DFT results

intermetallic VFe3 (space group Pm-3n) by PET-OMat-S (machine-learned potential) → longitudinal speed of sound in a polycrystal 6.355 km/s, transverse speed of sound in a polycrystal 3.365 km/s, elastic Debye temperature 490.4 K